Computed values

crystal & space group & system & measured & theory & remark & result \\
\hline
GaCu2BS4 & I-4 & F_S & - & r²SCAN with HSE06 band edges & further charges may be stable & transition level above valence band (+1/-1) 1.30 eV; transition level below conduction band (+1/-1) 1.78 eV \\
Sn2Lu2O7 & Fd-3m & V_O, 48f lattice site located at 0.41, 0.12, 0.12 & - & r²SCAN with HSE06 band edges & further charges may be stable & transition level above valence band (+2/0) 2.44 eV; transition level below conduction band (+2/0) 1.98 eV \\
ZnMgY & P-62m & (11-20) facet, top layer Mg, then 2 Y & - & r²SCAN & - & work function 3.22 eV \\
zinc-blende SiGe & F-43m & P on Si's site next to interstitial H, an ordered alloy & - & HSE & - & metastable transition level above valence band (+1/0) 0.00 eV; metastable transition level below conduction band (+1/0) 1.09 eV \\
K6ZnBi5 & Pmmn & (001) surface, ending in 2 Bi over K & - & r²SCAN+rVV10 & - & tensile surface stress averaged over directions -0.2 N/m \\
Na2RbBO3 & Pmmn & Cr_Na & - & HSE & - & transition level above valence band (+2/+1) 1.30 eV; transition level below conduction band (+2/+1) 3.55 eV; transition level above valence band (+1/0) 3.94 eV; transition level below conduction band (+1/0) 0.92 eV \\
Nb2VC2 & C2/m & (001) surface, ending in V over NbC & - & r²SCAN & - & outer atoms move out from slab middle (V) -0.15 Å \\
AlSr3P3 & Cmce & P_Al & - & HSE & - & transition level above valence band (+2/0) 0.98 eV; transition level below conduction band (+2/0) 0.81 eV; transition level above valence band (0/-1) 1.74 eV; transition level below conduction band (0/-1) 0.06 eV \\
Zr8N7 & C2/m & - & - & r²SCAN & - & volume 12.9 Å³ per atom \\
MoZnTeO6 & P21212 & Te_Mo, under the most favorable growth conditions for the defect & - & r²SCAN+rVV10 with HSE06 band edges & - & formation energy with Fermi level in mid gap 1.32 eV \\
Cd3SeS2 & Fdd2 & S_Cd, Wyckoff site 16b, x = 0.01, y = 0.08, z = 0.5 & - & r²SCAN+rVV10 with HSE06 band edges & - & zero phonon line (electron capture at charge +1) 1.36 eV; relaxation energy (electron capture at charge +1) 0.66 eV; mean phonon energy (electron capture at charge +1) 22 meV; lower bound on the Huang Rhys factor (electron capture at charge +1) 30.2; classical barrier to nonradiative capture (electron capture at charge +1) 0.19 eV; emission peak if radiative (electron capture at charge +1) 0.70 eV \\
ZnMgLa2Te5 & Cmc21 & V_Te, 4a site at (0, 0.29, 0.02) & - & r²SCAN+rVV10 with HSE06 band edges & further charges may be stable & emission width at 300 K (hole capture at charge +1) 0.30 eV \\
SnCdAg2S4 & I-42m & Sn-site vanadium & - & HSE & - & transition level above valence band (+1/0) 0.14 eV; transition level below conduction band (+1/0) 1.17 eV; transition level above valence band (0/-1) 0.91 eV; transition level below conduction band (0/-1) 0.40 eV \\
ZrHfO4 & Pc & W_Hf–V_Zr center, chemically ordered alloy & - & HSE & some electrons of W_Hf–v_Zr(-8) may be the host's own; W_Hf–v_Zr(-8) may not be converged; the host may rearrange around W_Hf–v_Zr(-8); a level of W_Hf–v_Zr may be missing; shallow levels aren't counted & lowest stable charge -8 e \\
Sn4Zn3BaO12 & Im-3 & F_O & - & r²SCAN with HSE06 band edges & - & transition level above valence band (+1/0) 2.95 eV; transition level below conduction band (+1/0) 0.01 eV \\
Sb2TeSe2 & R3m & Sb_i, under the most favorable growth conditions for the defect & - & r²SCAN+rVV10 with HSE06 band edges & further charges may be stable & formation energy with Fermi level at valence band top (charge +3) 0.48 eV; formation energy with Fermi level at valence band top (charge +2) 1.07 eV; formation energy with Fermi level at valence band top (charge +1) 1.45 eV \\
Mg2ZnS3 & Cc & S on Zn's site & - & HSE & - & transition level above valence band (+2/+1) 0.33 eV; transition level below conduction band (+2/+1) 3.77 eV; transition level above valence band (+1/0) 1.01 eV; transition level below conduction band (+1/0) 3.09 eV; transition level above valence band (0/-1) 2.36 eV; transition level below conduction band (0/-1) 1.74 eV \\
SmNa3Br6 & R-3 & Zr_Sm & - & r²SCAN+rVV10 with HSE06 band edges & - & emission width at 300 K (hole capture at charge 0) 0.45 eV \\
Pt2CuCa7O12 & C2 & (001) facet, top layer O, then 2 Ca, from the bulk band edges & - & r²SCAN & - & ionization energy 3.57 eV \\
Li2OHI & Pnma & I_i, under the most favorable growth conditions for the defect & - & r²SCAN with HSE06 band edges & - & formation energy with Fermi level at valence band top (charge +1) 0.68 eV; formation energy with Fermi level at valence band top (charge 0) 2.33 eV; formation energy with Fermi level at valence band top (charge -1) 4.30 eV \\
Sc2N & R-3m & (10-11) facet, top layer Sc, then N & - & r²SCAN & - & mean surface energy 1.61 J/m²; mean tensile surface stress averaged over directions 1.6 N/m \\
Ag2BeGeS4 & I-4 & Be vacancy & - & HSE & further charges may be stable & transition level above valence band (+2/0) 0.31 eV; transition level below conduction band (+2/0) 2.34 eV; transition level above valence band (0/-1) 0.84 eV; transition level below conduction band (0/-1) 1.82 eV; transition level above valence band (-1/-2) 0.87 eV; transition level below conduction band (-1/-2) 1.79 eV \\
cubic In2ZnS4 & - & V_Zn & - & HSE & further charges may be stable & transition level above valence band (+4/+2) 0.96 eV; transition level below conduction band (+4/+2) 1.41 eV; transition level above valence band (+2/-2) 0.96 eV; transition level below conduction band (+2/-2) 1.40 eV \\
L12 TaIr3 & Pm-3m & (110) surface, ending in 2 Ir over TaIr & - & r²SCAN & - & work function 4.49 eV \\
Cu2PO4F & C2/c & diffusion of interstitial F, ion charge: -1, path: the easiest & - & r²SCAN on a learned potential's paths & - & migration barrier 0.10 eV \\
Tutton salt Tl2Zn(SO4)2·6H2O & - & (100) facet, top layer O, then O and TlH, from the bulk band edges & - & HSE & - & electron affinity 1.58 eV \\
beta-VO(SO4) & Pnma & (011) surface, ending in half a plane of O over S, half a plane of O and 2 O, from the bulk band edges & - & r²SCAN+U & - & electron affinity 7.01 eV \\
Al2O3 & - & diffusion of interstitial Mg, θ-phase, q=+2 & - & RPA+ on HSE06's orbitals & this method missed its lab check & migration barrier (along [0 1 0]) 0.54 eV \\
Hf5N2 & C2/c & neutral V_Hf, 8f site at (0.1, 0.43, 0.96), Hf-rich conditions & - & r²SCAN & - & formation energy 3.72 eV \\
2H-MoS2 & P63/mmc & - & formation enthalpy -275.4 kJ/mol, or -0.9514 eV/atom (298 K) & r²SCAN+rVV10 & - & formation energy -0.99 eV per atom \\
IrCa2Ba & Cmcm & - & - & r²SCAN+rVV10 & - & formation energy -0.22 eV per atom \\
HgTlBr3 & P21/m & - & - & r²SCAN+rVV10 & - & exfoliation energy 19.8 meV/Å²; exfoliation energy 77 meV/atom; layer ionisation energy 6.94 eV \\